{"compound": "ScAl7N8", "space_group": "Cm", "system": "interstitial Ar, an ordered alloy", "method": "DD-RSH-CAM", "remark": "the guest may have taken a host atom's site; this charge state isn't settled", "r_min(Ar–Al), charge state q = +4 [Å]": 2.51}